Simulation summary

HSE06 on r²SCAN geometries predicts that ZnO:Se (P63mc, [Se] = 2.6×10²¹ cm⁻³, 6.25% of O sites) (periodically doped with neutral impurities, r2SCAN cell parameters from before doping, excluding SOC) (remark: not checked against measurements; the valence band edge is ill-defined) has a computed mean energy of the lowest impurity band in the gap (above the valence band edge) of 0.32 eV, a computed bottom of the lowest impurity band in the gap (above the valence band edge) of 0.16 eV, a computed top of the lowest impurity band in the gap (above the valence band edge) of 0.96 eV, a filling of the lowest impurity band in the gap of 100 %, a share on Se of the lowest impurity band in the gap of 34 % and a share on Se's neighbors of the lowest impurity band in the gap of 21 %.
LAK on r²SCAN geometries gives 4H-SiC (space group P6₃mc) in which Ge replaces 6.25% of the C atoms (3.0×10²¹ cm⁻³) (dopants: neutral and periodic, site: hexagonal, neighbors: 4 Si, lattice: undoped r2SCAN, site symmetry: 3m, SOC: off) (remark: not checked against measurements; another form is close in energy, and other methods may prefer it; the valence band edge is ill-defined) a computed mean energy of the lowest impurity band in the gap (above the valence band edge) of 0.23 eV, a computed bottom of the lowest impurity band in the gap (above the valence band edge) of -0.16 eV, a computed top of the lowest impurity band in the gap (above the valence band edge) of 1.56 eV, a filling of the lowest impurity band in the gap of 100 %, a share on Ge of the lowest impurity band in the gap of 30 % and a share on Ge's neighbors of the lowest impurity band in the gap of 22 %.